Computed values

AlY6Sb2 [P-62m], neutral Al-on-Sb antisite defect, 27-atom cell, from the pure elements | r²SCAN | energy of formation: 2.1 eV
AlHf2N MAX phase, neutral N monovacancy, 32-atom cell, from the pure elements | r2SCAN+SOC (remark: doubtful: it includes the strain energy of another functional's geometry) | energy of formation: 4.6 eV
ordered ZnS0.75Te0.25 [Cm], neutral Te monovacancy (site 1 of 2), 32-atom cell, from the pure elements | r²SCAN | energy of formation: 2.8 eV
NbTa5C6 [P-3m1], neutral Nb monovacancy, 48-atom cell, from the pure elements | BEEF-vdW (remark: doubtful: it includes the strain energy of another functional's geometry) | energy of formation: 4.2 eV
ordered GaP0.125As0.5Sb0.375 [Cm], neutral Sb-on-Ga antisite defect (site 5 of 8), 32-atom cell, from the pure elements | optPBE-vdW (remark: doubtful: it includes the strain energy of another functional's geometry) | energy of formation: 2.1 eV
Ge10SiC [Cm], neutral Ge interstitial, 36-atom cell, from the pure elements | MS1 (remark: doubtful: it includes the strain energy of another functional's geometry) | energy of formation: 0.8 eV
GaIn2ScO6 [Cm], neutral O monovacancy (next to 3 In and 2 Sc), 30-atom cell, from the pure elements | r²SCAN | energy of formation: 4.9 eV
ordered In0.6Ga0.4As0.4Sb0.6 [Imm2], neutral As monovacancy (next to 4 Ga), 30-atom cell, from the pure elements | rev-vdW-DF2 (remark: doubtful: it includes the strain energy of another functional's geometry) | energy of formation: 2.2 eV
Pt5Ge [C2/m], neutral Pt vacancy (next to 3 Ge and 10 Pt), 36-atom cell, Pt-rich | PBEsol | energy of formation: 0.7 eV
Sn2Ge3SiN8 [Imm2], neutral Si-on-Ge antisite (4-fold site), 28-atom cell, from the pure elements | rVV10 (remark: doubtful: it includes the strain energy of another functional's geometry) | energy of formation: -2.1 eV
ScAsS [P4/nmm], neutral S-on-As antisite defect, 48-atom cell, from the pure elements | r2SCAN+D3(BJ) (remark: doubtful) | energy of formation: -0.1 eV
Al2ZnSe3Te [P1], neutral Te monovacancy, 35-atom cell, from the pure elements | HSE06 | energy of formation: 2.9 eV
InTi4MgC2 [P-6m2], neutral In-on-Mg antisite defect, 32-atom cell, from the pure elements | BLYP (remark: doubtful: it includes the strain energy of another functional's geometry) | energy of formation: -0.9 eV
Cs2GeAs2 [Ibam], neutral Cs monovacancy, 30-atom cell, from the pure elements | PBEsol | energy of formation: 2.0 eV
CuSrTeO6 [P312], neutral H interstitial defect, 27-atom cell, from the pure elements | r²SCAN (remark: doubtful: the cells may differ in a second way, such as a distortion that only some of them made, so their differences needn't come from the stated change) | energy of formation: -2.0 eV
CrVTi4N6 [C2/m], neutral Cr-on-Ti antisite defect (site 2 of 2), 24-atom cell, from the pure elements | SevenNet-0 (machine-learned potential) | energy of formation: 2.2 eV
NaCaLaF6 [P3], neutral F vacancy (next to 1 Ca, 8 F, 2 La and 1 Na), 27-atom cell, from the pure elements | r2SCAN+rVV10 | energy of formation: 6.9 eV
AlAuMoTi [Pmmm], neutral Al-on-Ti antisite defect, 32-atom cell, from the pure elements | PET-OMat-S (machine-learned potential) | energy of formation: 0.4 eV
Sc10As3Se3 [P31m], neutral Sc vacancy (15-fold site), 48-atom cell, from the pure elements | PET-OMat-S (machine-learned potential) | energy of formation: 1.6 eV
ZnTi3CN [P-3m1], neutral B interstitial defect, 48-atom cell, from the pure elements | vdW-DF2 (remark: doubtful: it includes the strain energy of another functional's geometry) | energy of formation: 0.2 eV
Al4Y3Ge2 [P31m], neutral Al-on-Ge antisite defect, 27-atom cell, from the pure elements | BEEF-vdW (remark: doubtful: it includes the strain energy of another functional's geometry) | energy of formation: 0.7 eV
HgCd6Te7 [P1], neutral Cd monovacancy (site 1 of 6), 28-atom cell, from the pure elements | TM (remark: doubtful: it includes the strain energy of another functional's geometry) | energy of formation: 2.3 eV
Al3Pt4La2Si [P-4m2], neutral native Pt interstitial, 30-atom cell, from the pure elements | PET-OMAD-S (machine-learned potential) | energy of formation: 0.8 eV
AgLiCl2 [P-4m2], neutral Ar interstitial defect, 32-atom cell, from the pure elements | r²SCAN | energy of formation: 1.2 eV